DFT-LDA gives a neutral Bi vacancy (site 2 of 2) in kochkarite (PbBi4Te7) (P-3m1, no. 164) (36-atom cell) (remark: doubtful: the moment doesn't fit the electron count, so bands are partly filled on this k-mesh) a net spin magnetic moment per cell of 1.17 μ_B and a highest spin magnetic moment among all atomic sites of 0.158 μ_B.

r2SCAN+D3(BJ) predicts that a B-for-C substitution (site 2 of 3) in SnC (tin carbide) (P63mc, no. 186) (1 in 24) (remark: doubtful) has a net spin magnetic moment per cell of 0.366 μ_B and a highest spin magnetic moment among all atomic sites of 0.067 μ_B.

DFT (PBEsol) predicts that a neutral Cl vacancy (next to 8 Cl, 2 Lu and 1 Y) in YLuCl6 (P-6, no. 174) (24-atom cell) (remark: doubtful: it relaxed to a cell whose proportions differ from the given one's by over 8%) has a net spin magnetic moment per cell of 1 μ_B and a highest spin magnetic moment among all atomic sites of 0.170 μ_B.

DFT (r2SCAN) predicts that a neutral N vacancy (next to 3 Al and 1 Ga) in In2GaAl3N6 (Cm, no. 8) (36-atom cell) (remark: doubtful) has a net spin magnetic moment per cell of 0.930 μ_B.

DFT (PBEsol) gives Pb substituting for Bi (site 2 of 2) in a sheet of Bi2InSbTe6 (1 in 4) (remark: doubtful: the moment doesn't fit the electron count, so bands are partly filled on this k-mesh) a net spin magnetic moment per cell of 0.505 μ_B and a highest spin magnetic moment among all atomic sites of 0.039 μ_B.

DFT (PBEsol) predicts that an Ir-for-Pt substitution (site 4 of 4) in Fe4Pt5Ni7 (Cmm2, no. 35) (20% Ir) (remark: doubtful) has a net spin magnetic moment per cell of 18.65 μ_B.

DFT (PBE) predicts that a Sn-for-As substitution (site 5 of 5) in Ga3Al3PAs5 (P3m1, no. 156) (6.67% Sn) (remark: doubtful: the moment doesn't fit the electron count, so bands are partly filled on this k-mesh) has a net spin magnetic moment per cell of 0.556 μ_B and a highest spin magnetic moment among all atomic sites of 0.107 μ_B.

DFT (r2SCAN) gives a neutral Cl vacancy in rock-salt CsCl (Fm-3m) (32-atom cell) (remark: doubtful) a net spin magnetic moment per cell of 1 μ_B.

PW91 gives a neutral La vacancy in CaCu5-type lanthanum pentanickel (36-atom cell) (remark: doubtful) a net spin magnetic moment per cell of 9.369 μ_B.

PBE+D4 gives a neutral Cu interstitial in delafossite LaCuO2 (R-3m, no. 166) (under -1.5% of biaxial strain in the (0001) plane (on the ordered crystal's own axes), 28-atom cell) a net spin magnetic moment per cell of 1 μ_B and a highest spin magnetic moment among all atomic sites of 0.259 μ_B.

SCAN gives a N-for-O substitution (site 2 of 6) in ordered Hf0.25Zr0.75O2 (Amm2, no. 38) (6.25% N) a net spin magnetic moment per cell of 1 μ_B and a highest spin magnetic moment among all atomic sites of 0.497 μ_B.

DFT (PBE) predicts that a neutral Mg vacancy (6-fold site) in Mg2TiSiO6 (Cm, no. 8) (30-atom cell) (remark: doubtful: the moment doesn't fit the electron count, so bands are partly filled on this k-mesh) has a net spin magnetic moment per cell of 1.408 μ_B and a highest spin magnetic moment among all atomic sites of 0.448 μ_B.

DFT (PBEsol) gives a La-for-Ba substitution in NaCl-type barium sulfide (25% La) (remark: doubtful) a net spin magnetic moment per cell of 0.201 μ_B and a highest spin magnetic moment among all atomic sites of 0.057 μ_B.

DFT (r2SCAN) predicts that Bi substituting for Te (site 6 of 6) in Mo2SeTe3 (P3m1) (1 in 18) (remark: doubtful) has a net spin magnetic moment per cell of 0.498 μ_B and a highest spin magnetic moment among all atomic sites of 0.092 μ_B.

WC gives an Au-for-Zn substitution in ordered Mg0.5Zn0.5GeO3 (R3, no. 146) (1 in 4) a net spin magnetic moment per cell of 1 μ_B and a highest spin magnetic moment among all atomic sites of 0.477 μ_B.

r2SCAN+rVV10 gives Ti substituting for Sc (site 1 of 2) in ScAlN2 (P-3m1) (1 in 12) (remark: doubtful) a net spin magnetic moment per cell of 0.279 μ_B and a highest spin magnetic moment among all atomic sites of 0.067 μ_B.

DFT (r2SCAN) predicts that an I-for-Se substitution in zinc-blende magnesium selenide (F-43m, no. 216) (12.5% I) has a net spin magnetic moment per cell of 0.969 μ_B and a highest spin magnetic moment among all atomic sites of 0.028 μ_B.

DFT (r2SCAN) predicts that a neutral Ge vacancy (site 3 of 5) in ordered Si0.5Ge2.5N4 (Pm, no. 6) (28-atom cell) has a net spin magnetic moment per cell of 4 μ_B and a highest spin magnetic moment among all atomic sites of 0.708 μ_B.

DFT-LDA predicts that a Ga-for-Zn substitution in Sn2ZnO3 (P21/m, no. 11) (1 in 4) has a net spin magnetic moment per cell of 1 μ_B and a highest spin magnetic moment among all atomic sites of 0.440 μ_B.

DFT (PBEsol) gives a neutral Mg vacancy (site 2 of 2) in ordered Mg0.75Zn0.25O (R-3m, no. 166) (32-atom cell) (remark: doubtful: the moment doesn't fit the electron count, so bands are partly filled on this k-mesh) a net spin magnetic moment per cell of 1.842 μ_B and a highest spin magnetic moment among all atomic sites of 0.181 μ_B.

hybrid DFT (HSE06) gives O substituting for N in layered hexagonal AlN (P63/mmc) (1 in 24) (remark: doubtful) a net spin magnetic moment per cell of 0.000 μ_B and a highest spin magnetic moment among all atomic sites of 0.000 μ_B.

DFT (PBE) predicts that a neutral Ga vacancy (site 1 of 2) in InGa2Al3N6 (Cm, no. 8) (36-atom cell) has a net spin magnetic moment per cell of 3.001 μ_B and a highest spin magnetic moment among all atomic sites of 0.430 μ_B.

hybrid DFT (HSE06) predicts that a Mg-for-Ag substitution in Rb2AgSb (Cmcm, no. 63) (25% Mg) (remark: doubtful) has a net spin magnetic moment per cell of 0.000 μ_B and a highest spin magnetic moment among all atomic sites of 0.000 μ_B.

DFT (PBE) gives a vanadium-for-Si substitution (site 1 of 2) in BiSi2NbO8 (I-4m2, no. 119) (1 in 6) a net spin magnetic moment per cell of 1 μ_B and a highest spin magnetic moment among all atomic sites of 0.270 μ_B.